Computed values

[GGA-PBEsol] CuNi₄Co(101) (P4/mmm), 9.6 Å film: near-Fermi-level density of states (DOS, window half-width ≈ 0.2 eV) = 1.275 states/eV per atom, DOS spin polarization near EF = -72.45 %, maximum local spin moment = 1.871 μB
[HSE06] BiCaO₃ (R3), Te dopant on a Bi site (TeBi) (site 1 of 2), 1 in 6: theoretical widest band gap in the vicinity of the Fermi level = 1.185 eV, theoretical energy separation between the highest filled and lowest empty states = 0.879 eV, total spin moment per cell = 1 μB, maximum local spin moment = 0.183 μB
[PBEsol+DMFT] Ni₃PdMn (C2): largest long-lived d-shell local moment in the paramagnetic state = 3.638 μB, largest instantaneous d-electron local moment = 3.778 μB
[LDA] B₆C (R3̄m), As dopant on a C site (AsC), 1 in 8: near-Fermi-level density of states (DOS, window half-width ≈ 0.4 eV) = 0.168 states/eV per atom
[HSE06] Ni₃Ru₅(112̄0) (P6̄m2), 5.3 Å film: theoretical band-gap energy = 0.00 eV
[GGA-PBEsol] GaAgOS(110) (P2₁/c), 9.2 Å film: ionization potential = 5.95 eV
[GGA-PBEsol] ErNaCl₄ (P2/c): shortest nearest-neighbor distance = 2.530 Å
[GGA-PBEsol] AlPdRhZr(100) (I4̄m2), 8.3 Å film: near-Fermi-level density of states (DOS, window half-width ≈ 0.2 eV) = 0.634 states/eV per atom
[r²SCAN] Ni₂LaGeN(100) (Cmcm), 3.7 Å film: near-Fermi-level density of states (DOS, window half-width ≈ 0.2 eV) = 0.565 states/eV per atom
[LDA] BiSnBa₂O₆ (Fm3̄m): near-Fermi-level density of states (DOS, window half-width ≈ 0.4 eV) = 0.110 states/eV per atom
[HSE06] PdMoTi₂ (P4/mmm), vanadium dopant on a Mo site, 1 in 8: ΔE_sub = 0.42 eV
[MACE-MPA-0+D3(BJ) (machine-learned potential)] BaMgS2 (Pnma): E_f = -1.87 eV per atom
[r²SCAN] Pt₂IrNb₃(101) (P4/mmm), 10.9 Å film: electron work function = 4.50 eV
[HSE06] Cd₃Mg₂STe₄(010) (Cm), 9.0 Å film: average distance from each atom to its closest neighbor = 2.647 Å, separation of the film's two opposite outermost atomic planes = 7.417 Å, shortest nearest-neighbor distance = 2.398 Å
[MS1] geikielite (magnesium metatitanate) (R3̄), Si dopant on a Mg site (SiMg), 1 in 8: total spin moment per cell = 2 μB, maximum local spin moment = 0.354 μB
[OFR2] IrCo4Al5 (Cmmm) (remark: doubtful: it includes the strain energy of another functional's geometry): E_f = -0.66 eV per atom